{"formula": "hydroxylated m-HfO2(-111) slab with 2.3 singly coordinated and 2.3 bridge-bonded OH groups per nm² of surface", "case": "surface Hf atom (bonded to 6 O, and to O of the adsorbate; 1.8 Å below the adsorbate-free surface's top heavy atom; one of 2 alike) beside reacted tBuCOOH (split into C5H9O2 (on Hf) and H (on O)), 0.76 nm⁻² coverage", "xc": "PBEsol ΔSCF on r2SCAN+rVV10 geometries", "remark": "its lab check passed, but had no case like this; its calibration, in a metal, may not carry over; other products may be lower; less sure for a transition metal in a compound", "binding energy Eb of the hafnium 4f7/2 level with respect to the vacuum level of the surface without adsorbates (calibrated to one measured line) [eV]": 21.07}